Calculated properties

Sc3Co2Ge3 in Cmcm by DFT (LDA) → repulsion by spin fluctuations μₛ 0.69
Ga4 S2 Se3 in C2/m by DFT (LDA) → repulsion by spin fluctuations μₛ 0.03
C1 N1 Ti2 in R3̄m by DFT (LDA) → repulsion by spin fluctuations μₛ 0.06